{"compound": "methylated a-SiO2 slab modeling SiOCH, bearing 2.8 Si-CH3 groups and 1.4 OH groups per nm²", "system": "reaction [CO2]H* + RuO4 → [CO2]ORuO2(OH)* at a full inhibitor layer of HCOOH (bound by HCOOH + OH* → CHO2* + H2O; 1.4 per nm²), 1.45 nm² cell, gas at 10 Pa", "method": "transition-state theory on r²SCAN+rVV10", "remark": "not checked against measurements; one patch of a glass that a learned potential made; the slab may have a lower form; with estimated vibrations", "Arrhenius activation energy of the reaction from the adsorbed state (250 °C) [eV]": 0.78, "log10 of the prefactor of the reaction from the adsorbed state in s⁻¹ (250 °C)": 11.9, "log10 of the rate constant of the reaction from the adsorbed state in s⁻¹ (250 °C)": 4.3, "log10 of the reverse rate constant in s⁻¹ (250 °C)": -7.6, "log10 of the reaction probability per collision (250 °C)": -6.8}
{"compound": "clean Ru(0001) surface", "system": "reaction HfCp(NMe2)3 → C11H22HfN3* + H* (by C-H scission; HfCp(NMe2)3 = (cyclopentadienyl)tris(dimethylamido)hafnium) at a full inhibitor layer of methanesulfonic acid (bound by MeSO3H → CH3SO3* + ½ H2; 5.7 per nm²), less one molecule per cell,, 1.57 nm² cell, gas at 10 Pa", "method": "transition-state theory on rev-vdW-DF2//r²SCAN+rVV10", "remark": "not checked against measurements; the inhibitors move aside, over an unknown barrier; with estimated vibrations", "Arrhenius activation energy of the reaction from the adsorbed state (250 °C) [eV]": 1.04, "log10 of the rate constant of the reaction from the adsorbed state in s⁻¹ (250 °C)": -1.7, "log10 of the reaction probability per collision (250 °C)": -16.3}
{"compound": "amorphous HfO2 with 6.7×10¹⁴ OH/cm²", "system": "reaction [C4H9S]* + Hf(MeCp)2Me2 → Me* + [C4H9S]Hf(MeCp)2Me (Hf(MeCp)2Me2 = dimethylbis(methylcyclopentadienyl)hafnium) at a full inhibitor layer of butanethiol (bound by BuSH + OH* → C4H9S* + H2O; 3.3 per nm²), 1.19 nm² cell, gas at 10 Pa", "method": "transition-state theory on optB88-vdW//r²SCAN+rVV10", "remark": "not checked against measurements; an unconfirmed saddle; one patch of a glass that a learned potential made; with estimated vibrations", "Arrhenius activation energy of the reaction from the adsorbed state (250 °C) [eV]": 1.47, "log10 of the rate constant of the reaction from the adsorbed state in s⁻¹ (250 °C)": -3.2, "log10 of the reaction probability per collision (250 °C)": -12.2}
{"compound": "β-Si3N4(0001) with mixed OH/NH termination (6.0 and 6.0 groups per nm², respectively)", "system": "reaction O-H* + Hf(NMe2)4 → O-Hf(NMe2)3* + HNMe2 (Hf(NMe2)4 = tetrakis(dimethylamido)hafnium) at a full inhibitor layer of bis(dimethylamino)dimethylsilane (bound by SiMe2(NMe2)2 + H* → SiC4H12N* + C2H7N; 2.0 per nm²), less one molecule per cell,, 1.50 nm² cell, gas at 10 Pa", "method": "transition-state theory on ωB97M-V//r²SCAN+rVV10", "remark": "not checked against measurements; an unconfirmed saddle; the slab has a lower form; with estimated vibrations", "Arrhenius activation energy of the reaction from the adsorbed state (250 °C) [eV]": 0.01, "log10 of the rate constant of the reaction from the adsorbed state in s⁻¹ (250 °C)": 11.0, "log10 of the reverse rate constant in s⁻¹ (250 °C)": 6.4, "log10 of the reaction probability per collision (250 °C)": 0.0}
{"compound": "amorphous Al2O3 with 7.2×10¹⁴ OH/cm²", "system": "reaction O-H* + Ru(EtCp)2 → O-Ru(EtCp)* + EtCpH (Ru(EtCp)2 = bis(ethylcyclopentadienyl)ruthenium) at a full inhibitor layer of (dimethylamino)trimethylsilane (bound by SiMe3(NMe2) + H* → SiC3H9* + C2H7N; 2.7 per nm²), 1.11 nm² cell, gas at 10 Pa", "method": "transition-state theory on optB88-vdW//r²SCAN+rVV10", "remark": "not checked against measurements; a higher saddle may lie on the way; from a constrained structure, not a true saddle; one patch of a glass that a learned potential made; the slab has a lower form; with estimated vibrations", "Arrhenius activation energy of the reaction from the adsorbed state (250 °C) [eV]": 3.44, "log10 of the rate constant of the reaction from the adsorbed state in s⁻¹ (250 °C)": -21.3, "log10 of the reaction probability per collision (250 °C)": -30.5}
{"compound": "clean Cu(111) surface", "system": "reaction [C4H9S]* + HfCl4 → Cl* + [C4H9S]HfCl3 at a full inhibitor layer of butanethiol (bound by BuSH → C4H9S* + ½ H2; 6.1 per nm²), less one molecule per cell,, 1.48 nm² cell, gas at 10 Pa", "method": "transition-state theory on optB88-vdW//r²SCAN+rVV10", "remark": "not checked against measurements; from a constrained structure, not a true saddle; the products lie above the transition state; the top may be a constrained point on the way into the layer; with estimated vibrations", "Arrhenius activation energy of the reaction from the adsorbed state (250 °C) [eV]": 1.05, "log10 of the rate constant of the reaction from the adsorbed state in s⁻¹ (250 °C)": 2.0, "log10 of the reaction probability per collision (250 °C)": -8.9}